{"formula": "In5GaSe3S3", "sg": "P3m1", "case": "(0001) in-plane biaxial strain of +0.75%", "xc": "rVV10", "strain energy E_s [meV atom⁻¹]": 0.777, "mean biaxial stress (tension positive) [GPa]": 0.584}